DFT results

InAgSi2O6 in I-42m, No. 121, 8 GPa by PBE -> mean atomic volume 9.2 Å³/atom
PdPtNi2Si4 in Pm, No. 6, uniaxial strain ∥ [010]: +4.5%, transverse dimensions constant by LDA+SOC -> mean density of states in a window of roughly ±0.2 eV centred on EF 0.277 states/eV per atom
chalcopyrite ZnSiAs2 in I-42d, -2% biaxial strain in the (001) plane by PBEsol (remark: doubtful) -> ε(0) 14.4
ordered MnSe0.25Te0.75 in P4mm, No. 99 by LDA -> magnetic moment 0.00 Bohr magnetons per atom
TaMo2N3 in P6_3/mmc, No. 194 by r2SCAN -> mean atomic volume 10.2 Å³/atom
AuHgPb8 in C222, No. 21 by r2SCAN (remark: doubtful) -> electronic DOS g(EF) 0.412 states/eV per atom
Ga2AlAs3 in P3m1, -0.8% biaxial strain in the (10-10) plane by PBE -> unit-cell parameter c 9.888 Å, theoretical density 4.591 g/cm^3, average nearest-neighbor distance ⟨dNN⟩ 2.477 Å, shortest Ga nearest-neighbour distance 2.480 Å, maximum distance from Ga to its first-shell neighbors 2.494 Å, (10-10) out-of-plane strain 0.484 %
Ti2CoCu in P4/mmm, No. 123 by WC -> mean density of states in a window of roughly ±0.2 eV centred on EF 1.236 states/eV per atom, average Fermi velocity 2.378 10⁵ m/s, spin polarisation near the Fermi level 0.50 %